{"compound": "Y2W", "space_group": "I4/mmm", "system": "at 8 GPa", "method": "SevenNet-0 (machine-learned potential)", "cell volume per atom [A^3/atom]": 23.3}